Simulation summary

Q: What does PBEsol, at 0 K, by one route give for Mg2ScNbO6 (R3)?
A: The spontaneous polarisation is 86.9 μC/cm².

Task: estimate the rev-vdW-DF2, at 0 K, by one route result for trigonal SnGe2Te3 (P3m1).
Answer: spontaneous polarisation 50.2 μC/cm²

Measurements on Na3MoO3F3 (phase not stated) find a spontaneous polarisation of 0.02 μC/cm² (ceramic, 298 K, sample of insufficiently high density).
Task: estimate the r²SCAN, at 0 K, by one route result for Na3MoO3F3 (R3).
Answer: spontaneous polarisation 64.3 μC/cm²

Task: estimate the r²SCAN+rVV10, at 0 K, by one route result for orthorhombic TaO2(OH) (Ima2).
Answer: spontaneous polarisation 25.1 μC/cm²

Q: What does r²SCAN, at 0 K, by one route give for monoclinic Sr2BiNbO6 (Pc)?
A: The spontaneous polarisation is 16.1 μC/cm².

Q: What does vdW-DF2, at 0 K, by one route give for monoclinic TlOH·H2O (Pc)?
A: The spontaneous polarisation is 30.1 μC/cm².

Q: What does r²SCAN+rVV10, at 0 K, by one route give for wurtzite-derived Mg2SbN3?
A: The spontaneous polarisation is 122.1 μC/cm².

Q: What does r²SCAN, at 0 K, by one route give for rhombohedral GeF3 (R-3)?
A: The spontaneous polarisation is 0.0 μC/cm².

Task: estimate the r²SCAN+rVV10, at 0 K, by one route result for rhombohedral PI3 (R3).
Answer: spontaneous polarisation 51.7 μC/cm²

Q: What does r²SCAN+U, at 0 K, by one route give for rhombohedral NiMnSc2O6 (R3)?
A: The spontaneous polarisation is 86.2 μC/cm².

Q: What does r²SCAN, at 0 K, by one route give for monoclinic Fe2InO4 (C2/m)?
A: The spontaneous polarisation is 0.0 μC/cm².

Q: What does r²SCAN+rVV10, at 0 K, by one route give for monoclinic KNbSeBr4 (C2)?
A: The spontaneous polarisation is 36.7 μC/cm².

Task: estimate the r²SCAN, at 0 K, by one route result for rhombohedral Pb2DySbO6 (R3).
Answer: spontaneous polarisation 48.4 μC/cm²

Task: estimate the r²SCAN+rVV10, at 0 K, by one route result for monoclinic NaLi2NbSe4 (C2).
Answer: spontaneous polarisation 28.4 μC/cm²

Q: What does r²SCAN, at 0 K, by one route give for β-NaFeO2-type ZnGeN2?
A: The spontaneous polarisation is 134.9 μC/cm².

Q: What does r²SCAN+rVV10, at 0 K, by one route give for monoclinic CsLaSnSe4 (P2_1)?
A: The spontaneous polarisation is 9.5 μC/cm².